First-principles data

DD-r2SCAN gives the (C_Si–B_Si) defect complex in 3C-carborundum in F-43m, cubic (lowest-energy configuration for each charge state) (remark: not checked against measurements) an Ω_rel for q = +1 with E_F at the valence-band maximum of -12.4 Å^3, a relaxation volume in charge state +1 with the Fermi level at the conduction band minimum of -12.7 Å^3, a biaxial strain coefficient of the defect formation energy ((001) plane, tensile positive), lowest value over all orientations, charge state +1, Fermi energy at the valence-band edge of 232 meV/%, an upper bound over defect orientations of the formation energy change per unit tensile biaxial strain in the (001) plane, charge +1, Fermi level at VBM of 271 meV/%, a rate of change of the formation energy with uniaxial-stress tensile strain along [110], q = +1, Fermi energy at the valence band edge, lowest value over orientations of 67 meV/% and a max. dE_f/dε over orientations (uniaxial stress ∥ [110], tensile ε > 0, q = +1, E_F = E_VBM) of 178 meV/%.